DFT results

We ran r2SCAN meta-GGA on an O atom (bonded to 3 In and 1 Ga; 3.61 Å from the defect) at an O vacancy holding one H (charge +1; as H on metal; the missing O was bonded to 1 In and 3 Zn; nearest metals Zn at 1.9 Å, Zn at 2.0 Å, In at 2.0 Å, Zn at 2.8 Å and Zn at 3.3 Å) in amorphous InGaZnO4 (remark: not checked against measurements; a learned potential made the glass; includes a lasting rearrangement of the glass; without the cell's charged background, about 0.2 eV higher per unit of positive charge; with the core hole its sign may differ) and found that its initial-state O 1s core-level shift (CLS) from the mean O binding energy in the defect-free film is -0.01 eV and its ΔE_B(O 1s, initial state) with respect to the same site in the defect-free cell is -0.01 eV.
When an O atom (bonded to 3 In; 3.28 Å from the defect) at an O vacancy (charge 0; the missing O was bonded to 3 In; nearest metals In at 1.8 Å, In at 1.8 Å, In at 2.5 Å, In at 3.4 Å and In at 3.7 Å) in In2O3 (amorphous) is calculated with r2SCAN meta-GGA (remark: not checked against measurements; a learned potential made the glass; with the core hole its sign may differ), the initial-state O 1s core-level shift (CLS) from the mean O binding energy in the defect-free film is 0.28 eV and the ΔE_B(O 1s, initial state) with respect to the same site in the defect-free cell is 0.38 eV.
We ran r2SCAN meta-GGA on an O atom (neighbours Zn at 1.92 Å (which has 4 O), Zn at 1.94 Å (3 O), Zn at 2.05 Å (4 O), In at 2.14 Å (6 O); 2.52 Å from the defect) at an O vacancy (charge 0; the missing O was bonded to 2 In and 2 Zn; nearest metals Zn at 1.7 Å, In at 1.8 Å, In at 2.1 Å, Zn at 2.9 Å and Zn at 3.5 Å) in amorphous indium-zinc oxide (1:2 In:Zn) (remark: not checked against measurements; a learned potential made the glass; it may ionize in a larger cell; with the core hole its sign may differ) and found that its initial-state O 1s core-level shift (CLS) from the mean O binding energy in the defect-free film is 0.04 eV and its ΔE_B(O 1s, initial state) with respect to the same site in the defect-free cell is 0.22 eV.
When an O atom (bonded to 1 Ga and 3 Zn; 3.86 Å from the defect) at interstitial H (charge +1; as a hydroxyl; nearest metals Zn at 2.3 Å, Ga at 2.4 Å, Ga at 2.8 Å, Zn at 3.0 Å and Zn at 3.1 Å) in amorphous gallium-zinc oxide (1:2 Ga:Zn) is calculated with r2SCAN meta-GGA (remark: not checked against measurements; a learned potential made the glass; includes a lasting rearrangement of the glass; without the cell's charged background, about 0.2 eV higher per unit of positive charge; with the core hole its sign may differ), the initial-state O 1s core-level shift (CLS) from the mean O binding energy in the defect-free film is -0.07 eV and the ΔE_B(O 1s, initial state) with respect to the same site in the defect-free cell is 0.07 eV.
We ran r2SCAN meta-GGA on an O atom (bonded to 2 In, 1 Ga and 1 Zn; 3.86 Å from the defect) at an O vacancy (charge 0; the missing O was bonded to 1 In, 1 Ga and 1 Zn; nearest metals Zn at 1.7 Å, In at 2.0 Å, Ga at 2.6 Å, Zn at 3.2 Å and Ga at 3.6 Å) in amorphous InGaZnO_x (In/Ga/Zn molar ratio 1/3/2) (remark: not checked against measurements; a learned potential made the glass; with the core hole its sign may differ) and found that its initial-state O 1s core-level shift (CLS) from the mean O binding energy in the defect-free film is 0.23 eV and its ΔE_B(O 1s, initial state) with respect to the same site in the defect-free cell is -0.21 eV.
When an O atom (bonded to 3 In and 1 Ga; 3.90 Å from the defect) at an O vacancy holding two H (charge 0; as two H on metals; the missing O was bonded to 1 In and 2 Ga; nearest metals Ga at 1.9 Å, Ga at 2.0 Å, In at 2.2 Å, In at 3.2 Å and Ga at 3.2 Å) in amorphous In-Ga oxide (In:Ga = 1:1) is calculated with r2SCAN meta-GGA (remark: not checked against measurements; a learned potential made the glass; with the core hole its sign may differ), the initial-state O 1s core-level shift (CLS) from the mean O binding energy in the defect-free film is 0.14 eV and the ΔE_B(O 1s, initial state) with respect to the same site in the defect-free cell is -0.02 eV.
We ran r2SCAN meta-GGA on an O atom (bonded to 2 Ga and 2 Zn; 2.74 Å from the defect) at interstitial H (charge -1; as H on metal; nearest metals Zn at 1.7 Å, Zn at 1.8 Å, Ga at 2.5 Å, Zn at 3.1 Å and Ga at 3.3 Å) in amorphous gallium-zinc oxide (1:1 Ga:Zn) (remark: not checked against measurements; a learned potential made the glass; usually not the lowest form at this charge; without the cell's charged background, about 0.2 eV higher per unit of positive charge; with the core hole its sign may differ) and found that its initial-state O 1s core-level shift (CLS) from the mean O binding energy in the defect-free film is -0.43 eV and its ΔE_B(O 1s, initial state) with respect to the same site in the defect-free cell is -0.16 eV.
We ran r2SCAN meta-GGA on an O atom (bonded to 4 Zn; 3.76 Å from the defect) at interstitial H (charge -1; as a hydroxyl; nearest metals Zn at 2.4 Å, Zn at 2.4 Å, Zn at 2.6 Å, Zn at 2.6 Å and Zn at 3.3 Å) in amorphous gallium-zinc oxide (1:5 Ga:Zn) (remark: not checked against measurements; a learned potential made the glass; it may ionize in a larger cell; metals trap two of the electrons, and in HSE06 such forms are almost never as stable as charge +1; includes a lasting rearrangement of the glass; without the cell's charged background, about 0.2 eV higher per unit of positive charge; with the core hole its sign may differ) and found that its initial-state O 1s core-level shift (CLS) from the mean O binding energy in the defect-free film is -0.09 eV and its ΔE_B(O 1s, initial state) with respect to the same site in the defect-free cell is -0.14 eV.
When an O atom (bonded to 4 In; 2.85 Å from the defect) at interstitial H (charge -1; as H on metal; nearest metals In at 1.9 Å, In at 1.9 Å, Zn at 2.8 Å, Zn at 2.9 Å and In at 3.1 Å) in amorphous indium-zinc oxide (5:1 In:Zn) is calculated with r2SCAN meta-GGA (remark: not checked against measurements; a learned potential made the glass; usually not the lowest form at this charge; includes a lasting rearrangement of the glass; without the cell's charged background, about 0.2 eV higher per unit of positive charge; with the core hole its sign may differ), the initial-state O 1s core-level shift (CLS) from the mean O binding energy in the defect-free film is 0.40 eV and the ΔE_B(O 1s, initial state) with respect to the same site in the defect-free cell is -0.29 eV.
We ran r2SCAN meta-GGA on an O atom (bonded to 4 Zn; 2.68 Å from the defect) at interstitial H (charge -1; as H on metal; nearest metals Ga at 1.7 Å, Zn at 2.0 Å, Zn at 2.4 Å, Zn at 2.8 Å and Zn at 3.2 Å) in amorphous InGaZnO_x (In/Ga/Zn molar ratio 2/1/3) (remark: not checked against measurements; a learned potential made the glass; usually not the lowest form at this charge; without the cell's charged background, about 0.2 eV higher per unit of positive charge; with the core hole its sign may differ) and found that its initial-state O 1s core-level shift (CLS) from the mean O binding energy in the defect-free film is -0.23 eV and its ΔE_B(O 1s, initial state) with respect to the same site in the defect-free cell is -0.21 eV.
We ran r2SCAN meta-GGA on an O atom (bonded to 1 In, 1 Ga and 1 Zn; 3.74 Å from the defect) at interstitial H (charge -1; as H on metal; nearest metals Ga at 1.6 Å, Ga at 1.7 Å, Ga at 2.9 Å, Ga at 3.1 Å and Ga at 3.2 Å) in amorphous In-Ga-Zn oxide (In:Ga:Zn = 1:4:1) (remark: not checked against measurements; a learned potential made the glass; usually not the lowest form at this charge; without the cell's charged background, about 0.2 eV higher per unit of positive charge; with the core hole its sign may differ) and found that its initial-state O 1s core-level shift (CLS) from the mean O binding energy in the defect-free film is -0.21 eV and its ΔE_B(O 1s, initial state) with respect to the same site in the defect-free cell is -0.05 eV.
We ran r2SCAN meta-GGA on an O atom (bonded to 1 In, 2 Ga and 1 Zn; 2.98 Å from the defect) at interstitial H (charge -1; as a hydroxyl; nearest metals Zn at 2.3 Å, Zn at 2.4 Å, Ga at 2.5 Å, In at 2.7 Å and In at 3.0 Å) in amorphous InGaZnO_x (In/Ga/Zn molar ratio 1/2/1) (remark: not checked against measurements; a learned potential made the glass; metals trap two of the electrons, and in HSE06 such forms are almost never as stable as charge +1; without the cell's charged background, about 0.2 eV higher per unit of positive charge; with the core hole its sign may differ) and found that its initial-state O 1s core-level shift (CLS) from the mean O binding energy in the defect-free film is -0.20 eV and its ΔE_B(O 1s, initial state) with respect to the same site in the defect-free cell is -0.10 eV.
We ran r2SCAN meta-GGA on an O atom (bonded to 2 In and 2 Ga; 3.94 Å from the defect) at interstitial H (charge +1; as a hydroxyl; nearest metals In at 2.4 Å, Ga at 2.5 Å, In at 2.6 Å, Ga at 3.0 Å and Ga at 3.4 Å) in amorphous indium-gallium oxide (1:5 In:Ga) (remark: not checked against measurements; a learned potential made the glass; without the cell's charged background, about 0.2 eV higher per unit of positive charge; with the core hole its sign may differ) and found that its initial-state O 1s core-level shift (CLS) from the mean O binding energy in the defect-free film is 0.41 eV and its ΔE_B(O 1s, initial state) with respect to the same site in the defect-free cell is 0.00 eV.
We ran r2SCAN meta-GGA on an O atom (bonded to 2 In, 1 Ga and 1 Zn; 2.94 Å from the defect) at interstitial H (charge +1; as a hydroxyl; nearest metals In at 2.7 Å, Ga at 2.7 Å, In at 2.7 Å, In at 2.8 Å and In at 2.9 Å) in amorphous InGaZnO_x (In/Ga/Zn molar ratio 4/1/1) (remark: not checked against measurements; a learned potential made the glass; without the cell's charged background, about 0.2 eV higher per unit of positive charge; with the core hole its sign may differ) and found that its initial-state O 1s core-level shift (CLS) from the mean O binding energy in the defect-free film is 0.38 eV and its ΔE_B(O 1s, initial state) with respect to the same site in the defect-free cell is 0.10 eV.
We ran r2SCAN meta-GGA on an O atom (bonded to 3 In and 1 Zn; 3.45 Å from the defect) at an O vacancy (charge 0; the missing O was bonded to 4 In; nearest metals In at 1.7 Å, In at 2.3 Å, In at 2.6 Å, In at 2.7 Å and Ga at 3.4 Å) in amorphous InGaZnO_x (In/Ga/Zn molar ratio 10/1/1) (remark: not checked against measurements; a learned potential made the glass; it may ionize in a larger cell; with the core hole its sign may differ) and found that its initial-state O 1s core-level shift (CLS) from the mean O binding energy in the defect-free film is -0.20 eV and its ΔE_B(O 1s, initial state) with respect to the same site in the defect-free cell is 0.04 eV.
When an O atom (bonded to 3 In and 1 Zn; 3.10 Å from the defect) at interstitial H (charge -1; as H on metal; nearest metals In at 1.8 Å, Ga at 2.4 Å, In at 2.6 Å, In at 3.2 Å and Zn at 3.4 Å) in amorphous InGaZnO_x (In/Ga/Zn molar ratio 2/1/1) is calculated with r2SCAN meta-GGA (remark: not checked against measurements; a learned potential made the glass; usually not the lowest form at this charge; includes a lasting rearrangement of the glass; without the cell's charged background, about 0.2 eV higher per unit of positive charge; with the core hole its sign may differ), the initial-state O 1s core-level shift (CLS) from the mean O binding energy in the defect-free film is -0.03 eV and the ΔE_B(O 1s, initial state) with respect to the same site in the defect-free cell is 0.32 eV.
We ran r2SCAN meta-GGA on an O atom (bonded to 3 In and 1 Zn; 3.05 Å from the defect) at interstitial H (charge +1; as a hydroxyl; nearest metals Zn at 2.2 Å, Zn at 2.3 Å, In at 2.4 Å, Zn at 2.8 Å and In at 2.9 Å) in amorphous In-Zn oxide (In:Zn = 1:1) (remark: not checked against measurements; a learned potential made the glass; without the cell's charged background, about 0.2 eV higher per unit of positive charge; with the core hole its sign may differ) and found that its initial-state O 1s core-level shift (CLS) from the mean O binding energy in the defect-free film is -0.41 eV and its ΔE_B(O 1s, initial state) with respect to the same site in the defect-free cell is 0.21 eV.
We ran r2SCAN meta-GGA on an O atom (bonded to 2 In and 2 Zn; 3.69 Å from the defect) at an O vacancy (charge +2; the missing O was bonded to 1 In and 2 Ga; nearest metals Ga at 2.6 Å, In at 2.7 Å, Ga at 2.8 Å, Zn at 3.3 Å and Ga at 3.3 Å) in amorphous InGaZnO_x (In/Ga/Zn molar ratio 2/1/2) (remark: not checked against measurements; a learned potential made the glass; without the cell's charged background, about 0.2 eV higher per unit of positive charge; with the core hole its sign may differ) and found that its initial-state O 1s core-level shift (CLS) from the mean O binding energy in the defect-free film is 0.35 eV and its ΔE_B(O 1s, initial state) with respect to the same site in the defect-free cell is 0.09 eV.
We ran r2SCAN meta-GGA on an O atom (bonded to 3 Ga; 3.75 Å from the defect) at an O vacancy holding two H (charge 0; as two H on metals; the missing O was bonded to 3 Ga; nearest metals Ga at 1.7 Å, Ga at 1.9 Å, Ga at 2.1 Å, Ga at 2.9 Å and Ga at 3.2 Å) in Ga2O3 (amorphous) (remark: not checked against measurements; a learned potential made the glass; with the core hole its sign may differ) and found that its initial-state O 1s core-level shift (CLS) from the mean O binding energy in the defect-free film is 0.14 eV and its ΔE_B(O 1s, initial state) with respect to the same site in the defect-free cell is -0.02 eV.
When an O atom (bonded to 1 In and 2 Ga; 2.18 Å from the defect) at interstitial H (charge +1; as a hydroxyl; nearest metals In at 2.4 Å, In at 2.5 Å, In at 2.6 Å, Ga at 3.1 Å and In at 3.1 Å) in amorphous InGaZnO_x (In/Ga/Zn molar ratio 3/1/1) is calculated with r2SCAN meta-GGA (remark: not checked against measurements; a learned potential made the glass; without the cell's charged background, about 0.2 eV higher per unit of positive charge; with the core hole its sign may differ), the initial-state O 1s core-level shift (CLS) from the mean O binding energy in the defect-free film is -0.06 eV and the ΔE_B(O 1s, initial state) with respect to the same site in the defect-free cell is 0.12 eV.
When an O atom (bonded to 3 Ga; 2.60 Å from the defect) at an O vacancy holding one H (charge -1; as H on metal; the missing O was bonded to 2 Ga and 2 Zn; nearest metals Ga at 1.4 Å, Ga at 1.7 Å, Ga at 2.1 Å, Ga at 3.0 Å and Ga at 3.6 Å) in amorphous gallium-zinc oxide (5:1 Ga:Zn) is calculated with r2SCAN meta-GGA (remark: not checked against measurements; a learned potential made the glass; metals trap two of the electrons, and in HSE06 such forms are almost never as stable as charge +1; without the cell's charged background, about 0.2 eV higher per unit of positive charge; with the core hole its sign may differ), the initial-state O 1s core-level shift (CLS) from the mean O binding energy in the defect-free film is -0.25 eV and the ΔE_B(O 1s, initial state) with respect to the same site in the defect-free cell is -0.04 eV.
When an O atom (bonded to 4 Zn; 3.93 Å from the defect) at an O vacancy holding two H (charge +2; as one H on metal and a hydroxyl; the missing O was bonded to 1 In and 3 Zn; nearest metals Zn at 1.9 Å, Zn at 2.0 Å, Zn at 2.4 Å, In at 2.6 Å and Ga at 3.1 Å) in amorphous InGaZnO_x (In/Ga/Zn molar ratio 1/1/4) is calculated with r2SCAN meta-GGA (remark: not checked against measurements; a learned potential made the glass; without the cell's charged background, about 0.2 eV higher per unit of positive charge; with the core hole its sign may differ), the initial-state O 1s core-level shift (CLS) from the mean O binding energy in the defect-free film is -0.11 eV and the ΔE_B(O 1s, initial state) with respect to the same site in the defect-free cell is 0.45 eV.
We ran r2SCAN meta-GGA on an O atom (bonded to 1 Ga and 3 Zn; 3.31 Å from the defect) at interstitial H (charge +1; as a hydroxyl; nearest metals Zn at 2.5 Å, Zn at 2.5 Å, Zn at 2.5 Å, In at 2.6 Å and Zn at 3.1 Å) in amorphous InGaZnO_x (In/Ga/Zn molar ratio 1/3/6) (remark: not checked against measurements; a learned potential made the glass; without the cell's charged background, about 0.2 eV higher per unit of positive charge; with the core hole its sign may differ) and found that its initial-state O 1s core-level shift (CLS) from the mean O binding energy in the defect-free film is 0.64 eV and its ΔE_B(O 1s, initial state) with respect to the same site in the defect-free cell is 0.09 eV.
When an O atom (bonded to 3 In and 1 Ga; to 2 In and 1 Ga without the defect; 2.81 Å from the defect) at an O vacancy holding two H (charge +2; as one H on metal and a hydroxyl; the missing O was bonded to 3 In and 1 Ga; nearest metals In at 2.1 Å, Ga at 2.1 Å, In at 2.4 Å, In at 2.6 Å and In at 3.3 Å) in amorphous indium-gallium oxide (2:1 In:Ga) is calculated with r2SCAN meta-GGA (remark: not checked against measurements; a learned potential made the glass; without the cell's charged background, about 0.2 eV higher per unit of positive charge; with the core hole its sign may differ), the initial-state O 1s core-level shift (CLS) from the mean O binding energy in the defect-free film is 0.74 eV and the ΔE_B(O 1s, initial state) with respect to the same site in the defect-free cell is 0.07 eV.
When an O atom (bonded to 2 In and 2 Zn; 2.04 Å from the defect) at an O vacancy holding one H (charge -1; as H on metal; the missing O was bonded to 2 In and 2 Zn; nearest metals In at 1.7 Å, Zn at 1.9 Å, Zn at 2.0 Å, Zn at 2.6 Å and Zn at 3.3 Å) in amorphous In-Ga-Zn oxide (In:Ga:Zn = 1:1:2) is calculated with r2SCAN meta-GGA (remark: not checked against measurements; a learned potential made the glass; it may ionize in a larger cell; metals trap two of the electrons, and in HSE06 such forms are almost never as stable as charge +1; includes a lasting rearrangement of the glass; without the cell's charged background, about 0.2 eV higher per unit of positive charge; with the core hole its sign may differ), the initial-state O 1s core-level shift (CLS) from the mean O binding energy in the defect-free film is 0.00 eV and the ΔE_B(O 1s, initial state) with respect to the same site in the defect-free cell is -0.29 eV.
We ran r2SCAN meta-GGA on an O atom (bonded to 3 In and 1 Ga; 3.63 Å from the defect) at interstitial H (charge +1; as a hydroxyl; nearest metals In at 2.5 Å, In at 2.6 Å, In at 2.8 Å, In at 2.9 Å and In at 2.9 Å) in amorphous In-Ga oxide (In:Ga = 3:1) (remark: not checked against measurements; a learned potential made the glass; without the cell's charged background, about 0.2 eV higher per unit of positive charge; with the core hole its sign may differ) and found that its initial-state O 1s core-level shift (CLS) from the mean O binding energy in the defect-free film is -0.39 eV and its ΔE_B(O 1s, initial state) with respect to the same site in the defect-free cell is 0.02 eV.
When an O atom (bonded to 3 In and 2 Zn; 3.04 Å from the defect) at interstitial H (charge +1; as a hydroxyl; nearest metals In at 2.5 Å, In at 2.6 Å, In at 2.7 Å, In at 2.7 Å and In at 3.0 Å) in amorphous InGaZnO_x (In/Ga/Zn molar ratio 5/1/3) is calculated with r2SCAN meta-GGA (remark: not checked against measurements; a learned potential made the glass; without the cell's charged background, about 0.2 eV higher per unit of positive charge; with the core hole its sign may differ), the initial-state O 1s core-level shift (CLS) from the mean O binding energy in the defect-free film is 0.67 eV and the ΔE_B(O 1s, initial state) with respect to the same site in the defect-free cell is 0.34 eV.
We ran r2SCAN meta-GGA on an O atom (neighbours In at 2.16 Å (which has 5 O), In at 2.27 Å (5 O), In at 2.29 Å (6 O), In at 2.38 Å (6 O); 2.02 Å from the defect) at an O vacancy (charge +2; the missing O was bonded to 3 In and 1 Ga; nearest metals In at 2.0 Å, In at 2.4 Å, In at 2.7 Å, Ga at 2.9 Å and In at 3.2 Å) in amorphous InGaZnO_x (In/Ga/Zn molar ratio 4/2/3) (remark: not checked against measurements; a learned potential made the glass; without the cell's charged background, about 0.2 eV higher per unit of positive charge; with the core hole its sign may differ) and found that its initial-state O 1s core-level shift (CLS) from the mean O binding energy in the defect-free film is 0.42 eV and its ΔE_B(O 1s, initial state) with respect to the same site in the defect-free cell is 0.62 eV.
We ran r2SCAN meta-GGA on an O atom (bonded to 3 In and 1 Zn; 2.75 Å from the defect) at interstitial H (charge +1; as a hydroxyl; nearest metals Zn at 2.5 Å, Ga at 2.5 Å, In at 2.6 Å, In at 2.8 Å and In at 2.9 Å) in amorphous In-Ga-Zn oxide (In:Ga:Zn = 3:1:2) (remark: not checked against measurements; a learned potential made the glass; without the cell's charged background, about 0.2 eV higher per unit of positive charge; with the core hole its sign may differ) and found that its initial-state O 1s core-level shift (CLS) from the mean O binding energy in the defect-free film is -0.02 eV and its ΔE_B(O 1s, initial state) with respect to the same site in the defect-free cell is -0.12 eV.
We ran r2SCAN meta-GGA on an O atom (bonded to 1 In, 1 Ga and 1 Zn; 2.84 Å from the defect) at interstitial H (charge +1; as a hydroxyl; nearest metals Ga at 2.5 Å, In at 2.7 Å, Ga at 2.8 Å, Zn at 2.8 Å and In at 2.9 Å) in amorphous InGaZnO_x (In/Ga/Zn molar ratio 2/2/1) (remark: not checked against measurements; a learned potential made the glass; without the cell's charged background, about 0.2 eV higher per unit of positive charge; with the core hole its sign may differ) and found that its initial-state O 1s core-level shift (CLS) from the mean O binding energy in the defect-free film is -0.17 eV and its ΔE_B(O 1s, initial state) with respect to the same site in the defect-free cell is -0.04 eV.
When an O atom (bonded to 1 In and 2 Ga; 2.79 Å from the defect) at interstitial H (charge -1; as a hydroxyl; nearest metals Ga at 2.5 Å, In at 2.6 Å, Ga at 2.7 Å, In at 2.7 Å and In at 3.5 Å) in amorphous indium-gallium oxide (1:2 In:Ga) is calculated with r2SCAN meta-GGA (remark: not checked against measurements; a learned potential made the glass; metals trap two of the electrons, and in HSE06 such forms are almost never as stable as charge +1; includes a lasting rearrangement of the glass; without the cell's charged background, about 0.2 eV higher per unit of positive charge; with the core hole its sign may differ), the initial-state O 1s core-level shift (CLS) from the mean O binding energy in the defect-free film is -0.41 eV and the ΔE_B(O 1s, initial state) with respect to the same site in the defect-free cell is 0.48 eV.
When an O atom (bonded to 1 In and 3 Zn; 3.46 Å from the defect) at an O vacancy holding one H (charge +1; as H on metal; the missing O was bonded to 4 Zn; nearest metals Zn at 2.0 Å, Zn at 2.1 Å, Zn at 2.2 Å, Zn at 2.6 Å and Zn at 3.6 Å) in amorphous indium-zinc oxide (1:5 In:Zn) is calculated with r2SCAN meta-GGA (remark: not checked against measurements; a learned potential made the glass; includes a lasting rearrangement of the glass; without the cell's charged background, about 0.2 eV higher per unit of positive charge; with the core hole its sign may differ), the initial-state O 1s core-level shift (CLS) from the mean O binding energy in the defect-free film is -0.41 eV and the ΔE_B(O 1s, initial state) with respect to the same site in the defect-free cell is 0.14 eV.